Simulation summary

aqueous-phase ligand exchange [VO(H2O)5]²⁺ + H2PO4⁻ → [VO(H2PO4)(H2O)4]⁺ + H2O, ligand, in any protonation state: phosphate
functional: LC-ωPBE-D3(BJ)/SMD//B3LYP-D4 with no outer waters
remark: the same calculation in ωB97M-V/SMD missed its lab check; the method's mean absolute error on like measurements is 10.4 log units
log stability constant (log₁₀ K) at 25 °C: 9.3